DFT results

* Cu3VO3 in P63/mmc, hexagonal: r2SCAN+U D_calc 5.68 g/cm³, E_compound − E_competing phases 192 meV atom⁻¹, electronic DOS g(EF) 0.27 per eV per atom
* NbFe2AlC2 in P63/mmc, hexagonal: PBEsol D_calc 6.61 g/cm³, E_compound − E_competing phases 67 meV atom⁻¹, electronic DOS g(EF) 0.60 per eV per atom
* Sc2Ga3N5 in P63mc: r2SCAN D_calc 5.27 g/cm³, E_compound − E_competing phases 123 meV atom⁻¹, cohesive energy (E_coh) 5.19 eV per atom
* Ag2SiO5 in P-1, triclinic: r2SCAN D_calc 4.64 g/cm³, E_compound − E_competing phases 118 meV atom⁻¹, cohesive energy (E_coh) 4.17 eV per atom, electronic DOS g(EF) 0.11 per eV per atom
* AgNbS2 in P63mc, hexagonal: r2SCAN+rVV10 D_calc 6.11 g/cm³, cohesive energy (E_coh) 4.95 eV per atom, electronic DOS g(EF) 0.025 per eV per atom
* Ba2V2Se5 in Cmcm, orthorhombic: r2SCAN D_calc 4.92 g/cm³, E_compound − E_competing phases 129 meV atom⁻¹, cohesive energy (E_coh) 4.39 eV per atom, electronic DOS g(EF) 0.29 per eV per atom
* Ag2Zn2SiO5 in P-1, triclinic: r2SCAN D_calc 5.41 g/cm³, E_compound − E_competing phases 28 meV atom⁻¹, cohesive energy (E_coh) 4.36 eV per atom
* VCo3Pd2 in C2/m, monoclinic: PBEsol D_calc 9.94 g/cm³, E_compound − E_competing phases 136 meV atom⁻¹, electronic DOS g(EF) 0.92 per eV per atom
* RhO2 in P-3m1: r2SCAN+rVV10 D_calc 6.74 g/cm³, cohesive energy (E_coh) 4.61 eV per atom, electronic DOS g(EF) 0.571 per eV per atom; vs observed: RhO2 (tetragonal, P42/mnm): density = 7.2 g/cm³ (298 K)
* Li2Fe2Ru2O9 in Pbcn, orthorhombic: r2SCAN D_calc 5.26 g/cm³, E_compound − E_competing phases 26 meV atom⁻¹, cohesive energy (E_coh) 4.90 eV per atom
* ZrO(NO3)2 in Pc: r2SCAN+rVV10 D_calc 2.73 g/cm³, E_compound − E_competing phases 78 meV atom⁻¹, cohesive energy (E_coh) 4.79 eV per atom
* InTe2 in P1, triclinic: r2SCAN+rVV10 D_calc 5.75 g/cm³, E_compound − E_competing phases 24 meV atom⁻¹, cohesive energy (E_coh) 2.88 eV per atom
* Sc3BSe6 in P1, triclinic: r2SCAN+rVV10 D_calc 4.56 g/cm³, E_compound − E_competing phases 35 meV atom⁻¹, cohesive energy (E_coh) 5.01 eV per atom, electronic DOS g(EF) 0.14 per eV per atom
* LiPd4Be3 in Im-3m: r2SCAN D_calc 8.44 g/cm³, cohesive energy (E_coh) 4.25 eV per atom, electronic DOS g(EF) 0.146 per eV per atom
* barium hexafluoroantimonate in P-1, triclinic: r2SCAN+rVV10 D_calc 4.86 g/cm³, E_compound − E_competing phases -52 meV atom⁻¹, cohesive energy (E_coh) 4.17 eV per atom
* manganese gallium nitride in Pm-3m, cubic: r2SCAN D_calc 6.52 g/cm³, E_compound − E_competing phases -13 meV atom⁻¹, cohesive energy (E_coh) 3.87 eV per atom, electronic DOS g(EF) 0.53 per eV per atom